First-principles data

the sodium chloride NaCl was studied in DFT (PBE) (remark: of the electrons alone, at long wavelengths), where its refractive index equals 1.57 and its birefringence equals 0.000. As measured, it has a refractive index of 1.49 (mid-IR optics).
Within DFT (PBEsol), orthorhombic CsPbBr3 (remark: of the electrons alone, at long wavelengths) is found to have a refractive index of 2.14 and a birefringence of 0.0478.
spinel CdCr2Se4 [Fd-3m, #227] was studied in BLYP (remark: of the electrons alone, at long wavelengths), where its refractive index equals 3.54 and its birefringence equals 0.000. When it is measured, the refractive index is 3.02 (spinel, 298 K).
Within BLYP, the barium thulium copper oxide BaTm2CuO5 [Pnma, #62] (remark: of the electrons alone, at long wavelengths) is found to have a refractive index of 2.49 and a birefringence of 0.558.
EuWO4 [I41/a] was studied in hybrid DFT (HSE06) (remark: of the electrons alone, at long wavelengths), where its refractive index equals 1.92 and its birefringence equals 0.0145.
Within revPBE+D3, 1T-SnS2 (remark: of the electrons alone, at long wavelengths) is found to have a refractive index of 2.94 and a birefringence of 0.220. In experiments on it, the refractive index is 2.85 (at 589 nm, middle principal value) and the size of the birefringence is 0.69 (CdI2 type, single crystal, at 690 nm).
Within B3LYP, scheelite LiGdF4 (remark: of the electrons alone, at long wavelengths) is found to have a refractive index of 1.49 and a birefringence of 0.0335.
rock-salt PbS was studied in HSEsol (remark: of the electrons alone, at long wavelengths), where its refractive index equals 3.83 and its birefringence equals 0.000. As measured, it has a refractive index of 4.1.
Within hybrid DFT (HSE06), Pb5(PO4)3Cl [P6_3/m, #176] (remark: of the electrons alone, at long wavelengths) is found to have a refractive index of 1.96 and a birefringence of 0.00581. As measured, Pb5(PO4)3Cl (P63/m) has a refractive index of 2.06 (pyromorphite, at 589 nm) and a size of the birefringence of 0.012 (pyromorphite, at 589 nm).
spinel CdCr2O4 was studied in DFT (PBEsol) (remark: of the electrons alone, at long wavelengths), where its refractive index equals 2.54 and its birefringence equals 0.000.
seligmannite (PbCuAsS3) was studied in DFT (PBE) (remark: of the electrons alone, at long wavelengths), where its refractive index equals 3.04 and its birefringence equals 0.117.
Within PBE0, the sodium tungsten oxide Na2W2O7 [Cmce, #64] (remark: of the electrons alone, at long wavelengths) is found to have a refractive index of 1.71 and a birefringence of 0.162.